Simulation summary

Calculations on Pd diffusion along the coincidence-site-lattice interface between Cu(111) and β-Si$_{3}$N$_{4}$(0001) (matched at 9:1 surface cells, rotated by 0°, Si3N4 strained by -0.3% and -0.3%) with RPBE (remark: the same calculation in r2SCAN missed its lab check; an idealized interface) yield a relative stability of substitutional Pd (energy above the lowest-energy Pd state there) of 0.00 eV, a relative energy of the substitutional Pd–vacancy pair on Cu sites, referenced to the most stable Pd state there of 0.59 eV and an E(Pd interstitial or interstitialcy) − E(most stable Pd state there) of 0.25 eV.